PBEsol run on BaLaO₂Cl (space group P4mm, no. 99) finished: directionally averaged long-wavelength refractive index = 1.862, n_e − n_o = -0.126